Calculated properties

When B19 VPt (space group Pmma) (+1.2% uniaxial strain along [100]) is calculated with MACE-MPA-0 (machine-learned potential), the strain energy per atom is 1.951 meV atom⁻¹ and the uniaxial normal stress (compression negative) is 3.619 GPa.
We ran r2SCAN on GdNb2Al4 (space group I4/mmm, #139) and found that its electronic density of states near the Fermi level (within about 0.2 eV) is 0.576 states/eV per atom, its spin polarization near EF is -18.65 % and its maximum local spin moment is 6.890 μ_B.
When RbKC2O2 (space group Cmcm, #63) ([010] axis strained uniaxially by -1.5%) is calculated with HSE06, the electron band mass is 0.62 m_e.
When a two-dimensional structure of Ge2Bi2Te5 is calculated with HSE12s, the EA is 4.18 eV.